| crystal | symmetry | functional | Ce³⁺ 5d relaxed excited-state energy [eV] |
|---|---|---|---|
| Ca<sub>2</sub>ClF<sub>13</sub>P<sub>2</sub> | P-1 | GGA-PBEsol | 4.35 |